Formula & Space group & Case & Method & Remark & Result \\
\hline
KSc2OTe2 & P4/mmm & - & GGA-PBEsol & - & modulus of rigidity 23 GPa; elastic modulus 59 GPa \\
Cs1 Cu1 F4 & Cmc21, orthorhombic & - & r2SCAN+rVV10 & - & ΔHf -2.16 eV/atom \\
MgNiGeO4 & Imma & (001) surface & r²SCAN & - & cation-site H2O adsorption energy -1.33 eV; cation-site CO adsorption energy -0.82 eV; relative energy of adsorption ΔEad(CO) − ΔEad(H2O) at a surface metal or metalloid ion 0.51 eV \\
Ni6CuZnN2 & Pm-3m & - & r²SCAN & the magnetic order is undecided & largest atomic magnetic moment 0.15 μ_B; volume magnetization μ0M 0.10 T; Fermi-level spin polarization magnitude 44 %; energy advantage of parallel spin alignment over the best alternative arrangement 1 meV per magnetic atom \\
Ba8Bi8AtCl39 & P2 & - & HSEsol & - & total magnetic moment per atom 0.00 Bohr magnetons per atom \\
V2Se9 & C2/c & - & r2SCAN+rVV10 & - & modulus of rigidity 8 GPa; elastic modulus 22 GPa \\
Bi1 Cu2 Sb1 Se4(001) surface & Pmn21, orthorhombic & - & r2SCAN+D4 & - & surface energy per unit area 0.31 J m⁻² \\
Ag1 Ba3 Cl1 O6 Te1 & P21/m, monoclinic & - & the study of doping limits (r2SCAN, against HSE06's band edges) & - & p-type dopability limit above the valence band edge 0.50 eV \\
Lu2CdSe4 & Imma & neutral Se vacancy, Se-rich & r2SCAN+rVV10 & - & defect formation enthalpy ΔHf 2.76 eV \\
Hf1 O7 Pd1 Pr2 & Imma, orthorhombic & - & r²SCAN & - & density 7.62 g/cc; energy relative to the most stable decomposition products 12 meV/atom \\
Ho2 Sc3 Se6 & C2/m, monoclinic & - & r²SCAN & 4f moments left out & total magnetic moment per atom 0.00 Bohr magnetons per atom \\
CrPa2O8 & P-1 & - & r²SCAN & - & ΔE for O2 release 0.02 eV per molecule; mass of O2 liberated in step 1 per unit mass of starting material 1.5 % \\
Ga14 O33 Sr12 & I-4, tetragonal & - & HSE & - & ΔHf -2.40 eV/atom \\
Au1 Fe6 Mn2 N9 & R-3m, rhombohedral & - & r²SCAN & - & largest atomic magnetic moment 3.08 μ_B; volume magnetization μ0M 0.00 T; Fermi-level spin polarization magnitude 0.00 % \\
Cu16 Ge8 Hg7 Ra1 S32 & P-42m, tetragonal & - & r2SCANh & - & ΔHf -0.46 eV/atom \\
C15 Li1 Nb12 S6 Ta6 & P-31m, trigonal & - & r²SCAN & - & weighted surface energy γ̄ (Wulff shape) 0.60 J m⁻²; area fraction of the dominant facet family in the Wulff shape 79 %; flatness of the Wulff polyhedron 6.95; elongation ratio of the Wulff shape 1; sphericity of the Wulff shape 0.52; energy of formation for a particle 5 nanometres in size -0.711 eV/atom \\
Pd2 S4 Th1 & I41/a, tetragonal & - & r2SCAN+rVV10 & - & total magnetic moment per atom 0.00 Bohr magnetons per atom \\
Mn2GaB2 & Cmmm & (010) surface & r²SCAN & - & WF 4.71 eV \\
Cu1 Li2 P1 & P63/mmc, hexagonal & - & HSE & - & calculated band gap 0.00 eV \\
O4 P1 Rh1 & Imma, orthorhombic & - & r²SCAN & - & incompressibility 125 GPa \\
CaCoRuSi2 & Cmme & - & r²SCAN & - & calculated band gap 0.00 eV \\
PbB2O4 & R3c & neutral O vacancy, O-rich & r²SCAN & - & defect formation enthalpy ΔHf 5.53 eV \\
Na2CoTeO6 & R3 & - & r2SCAN+U & - & mass of O2 liberated in step 1 per unit mass of starting material 3.2 % \\
Nb1 O6 V2 & P21, monoclinic & - & r²SCAN & - & cell volume per atom 10.6 Å³ per atom \\
Cs1 La3 Sn1 Te3 & P2/m, monoclinic & - & r2SCAN+rVV10 & - & cell volume per atom 38.6 Å³ per atom \\
Ge1 Sc18 Te28 & R3, rhombohedral & - & r2SCAN+rVV10 & - & modulus of rigidity 22 GPa; elastic modulus 54 GPa \\
MnGa3O6 & P-1 & - & HSE & - & ΔHf -1.93 eV/atom \\
Li1 O24 Sr7 Ta4 V4 & P1, triclinic & - & r2SCAN+U & - & ΔHf -3.17 eV/atom \\
Hf5 N10 Ta2 & C2/m, monoclinic & - & r²SCAN & - & density 9.35 g/cc; energy relative to the most stable decomposition products 149 meV/atom; cohesive energy Ec 7.16 eV/atom \\
Ge4 H3 La3 Mg2 Sc2 Sr1 & P4/nmm, tetragonal & - & r²SCAN & - & cell volume per atom 20.9 Å³ per atom \\
Bi1 Cl1 Hg1 O2 & C2/m, monoclinic & - & r2SCAN+D4 & - & density 7.36 g/cc; energy relative to the most stable decomposition products 42 meV/atom \\
O11 Sb2 W2 & R32, rhombohedral & - & DD-r2SCANH with spin-orbit coupling & - & calculated band gap 6.20 eV \\